r²SCAN+rVV10 gives MoO2Cl2 adsorbed on a full inhibitor layer of (dimethylamino)dimethyl(octyl)silane (bound by SiMe2(nOct)(NMe2) + H* → SiC10H23* + C2H7N; 2.7 per nm²), less one molecule per cell, on amorphous Al2O3 with 7.2×10¹⁴ OH/cm² (slab cell with a surface area of 1.11 nm²) (remark: it binds more strongly between the inhibitors; one patch of a glass that a learned potential made; the slab has a lower form) a nearest-neighbor distance from the molecule's Mo to inhibitor H of 3.02 Å, a Δz of the precursor's Mo from the undisturbed layer's top heavy atom, positive above it of -0.9 Å and a net charge of the adsorbed molecule by Bader charge analysis of -0.02 e.
r²SCAN+rVV10 predicts that MoOF4 adsorbed on a full inhibitor layer of butanethiol (bound by BuSH → C4H9S* + ½ H2; 6.1 per nm²), less one molecule per cell, on W(110) (clean surface) (slab cell with a surface area of 1.48 nm²) (remark: it binds more strongly between the inhibitors; the adsorbed precursor is ionized, so this holds only at about one per cell; the reference layer relaxed to a lower form) has a nearest-neighbor distance from the molecule's Mo to inhibitor H of 3.01 Å, a Δz of the precursor's Mo from the undisturbed layer's top heavy atom, positive above it of 0.6 Å and a net charge of the adsorbed molecule by Bader charge analysis of -0.81 e.
r²SCAN+rVV10 gives MoO2Cl2 adsorbed on a full inhibitor layer of isopropanol (bound by iPrOH → C3H7O* + ½ H2; 5.0 per nm²) on bare TiN(100) (1.78 nm² cell) (remark: its electronic state is in doubt; the adsorbed precursor is ionized, so this holds only at about one per cell) a nearest-neighbor distance from the molecule's Mo to inhibitor H of 3.08 Å, a Δz of the precursor's Mo from the undisturbed layer's top heavy atom, positive above it of 2.3 Å and a net charge of the adsorbed molecule by Bader charge analysis of -0.57 e.